formula  space group  system  functional  result
tetragonal RuTi2Zn  P4/mmm  point defect H(i)×, 32-atom cell  OFR2  density of states within about 0.4 eV of the Fermi level 0.545 states/eV per atom
triclinic AgCu19  P-1  point defect Ni(Cu) (site 9 of 10), 1 in 38  DFT (PBEsol)  density of states within about 0.4 eV of the Fermi level 0.316 states/eV per atom
V3NiPt  Cmcm  -  SOGGA  density of states within about 0.4 eV of the Fermi level 0.898 states/eV per atom
zeta′-Au5Sn  -  -  DFT (PBEsol)  density of states within about 0.4 eV of the Fermi level 0.275 states/eV per atom
Mo3Ir  Pm-3n  -  AM05  density of states within about 0.4 eV of the Fermi level 1.104 states/eV per atom
Ta2NbSe3  R32  -  rVV10  density of states within about 0.4 eV of the Fermi level 0.815 states/eV per atom
Co3Cu5  P2/m  -  HSE06 hybrid DFT  density of states within about 0.4 eV of the Fermi level 0.272 states/eV per atom; spin polarisation near the Fermi level -24.34 %; largest spin moment on one atom 2.067 μB
rhombohedral Pd3Pt5  R-3m  point defect V(Pt)× (site 1 of 3), 32-atom cell  vdW-DF-C09  density of states within about 0.4 eV of the Fermi level 1.605 states/eV per atom
trigonal MoP  P3m1  point defect Re(Mo), 1 in 18  SCAN  density of states within about 0.4 eV of the Fermi level 0.369 states/eV per atom
Ba4Au3Zn  Pmm2  In substituting for Zn, 1 in 4  r2SCAN meta-GGA  density of states within about 0.4 eV of the Fermi level 0.734 states/eV per atom
tetragonal Cu3Ni  I4/mmm  point defect H(i)×, 32-atom cell  DFT-LDA  density of states within about 0.4 eV of the Fermi level 0.529 states/eV per atom
rhombohedral IrNiSi4  R-3m  point defect Ge(Si) (4-fold site), 1 in 16  HSE06 hybrid DFT  density of states within about 0.4 eV of the Fermi level 0.190 states/eV per atom
orthorhombic MoP2  Cmc2_1  -  DFT-LDA  density of states within about 0.4 eV of the Fermi level 0.174 states/eV per atom
tetragonal Al6ScTi  P4/mmm  point defect Cd(Al) (next to 8 Al, 2 Sc and 2 Ti), 1 in 24  HSE06 hybrid DFT  density of states within about 0.4 eV of the Fermi level 0.305 states/eV per atom
tetragonal CrHfN4Zr2  I-4m2  point defect Zr(Hf)×, 32-atom cell  HSE06 hybrid DFT  density of states within about 0.4 eV of the Fermi level 0.236 states/eV per atom; spin polarisation near the Fermi level 18.30 %; net spin moment of the cell 12.7 μB; largest spin moment on one atom 3.074 μB
TiTaNb6  Amm2  -  r2SCAN meta-GGA  density of states within about 0.4 eV of the Fermi level 1.369 states/eV per atom